Calculated properties

## Y$_4$PdAu$_3$ in Pmm2, orthorhombic, (001)-oriented surface, Y-terminated, with Au and Au beneath
r²SCAN results
work function: 3.30 eV

## Zr$_6$ON in R32, rhombohedral, (10$\bar{1}$1)-oriented surface, Zr-terminated, with N, Zr and Zr beneath
r²SCAN results
work function: 3.06 eV

## YCuP2 in P4/nmm, (112) surface, ending in P over Y
r²SCAN results
work function: 4.18 eV

## ScPd$_2$Zn$_3$ in P6/mmm, hexagonal, (0001)-oriented surface, terminated by 3 Zn, with ScPd$_2$ beneath
r²SCAN results
work function: 4.53 eV

## Y$_2$Mg in Cmcm, orthorhombic, (001)-oriented surface, Y$_2$Mg-terminated, with Y$_2$Mg beneath
r²SCAN results
work function: 3.45 eV

## HoPtIn in P$\bar{6}$2m, hexagonal, (11$\bar{2}$1)-oriented surface, terminated by 2 Pt, with 2 Ho beneath
r²SCAN results
work function: 3.74 eV

## Ni2TiAl in Fm-3m, (110) surface, ending in Ni2TiAl over Ni2TiAl
r²SCAN results
work function: 4.32 eV

## HfAg in P4/nmm, tetragonal, (101)-oriented surface, terminated by a half layer of Hf, with Ag beneath
r²SCAN results
work function: 3.64 eV

## Li2Sm2Ge3 in Cmcm, (010) surface, ending in 2 Li over Ge
r²SCAN results
work function: 3.20 eV

## Y3Rh3Ga8 in Immm, (011) surface, ending in Ga over Y
r²SCAN results
work function: 4.16 eV

## Cr5B2P in I4/mcm, (101) surface, ending in Cr over B
r²SCAN results
work function: 4.21 eV

## YRu$_2$Si$_2$ in I4/mmm, tetragonal, (101)-oriented surface, Si-terminated, with Ru beneath
r²SCAN results
work function: 4.75 eV

## Mg$_8$AgZn$_2$ in C2/m, monoclinic, (100)-oriented surface, terminated by a half layer of Mg, with Mg and Ag beneath
r²SCAN results
work function: 3.82 eV

## (10-13)-oriented SnPt2Tb surface in P63/mmc, terminated by a half-occupied layer of Sn, with TbPt2 beneath
r²SCAN results
work function: 3.85 eV

## Ca$_2$PdGe$_3$ in P6/mmm, hexagonal, (11$\bar{2}$0)-oriented surface, CaPdGe-terminated, with CaGe$_2$ beneath
r²SCAN results
work function: 3.76 eV

## cubic Ti$_2$C, (100)-oriented surface, Ti$_2$C-terminated, with Ti$_2$C beneath
r²SCAN results
work function: 3.80 eV